{"compound": "β-Si3N4(10-10) slab whose bare face has undergone 3.0 (2 N → 3 O) substitutions per nm²", "system": "in-plane supercell area: 1.32 nm2", "method": "r2SCAN+rVV10", "remark": "a rebuilt layer, which a real surface needn't reach; from a provisional projection; this coverage is unstable against its neighbours, or a lower structure was missed", "mean ICOHP per O-Si bond, added O with 2 Si neighbors [eV]": -8.39, "mean BO(O–Si) by ICOBI, added O bonded to 2 Si": 0.74}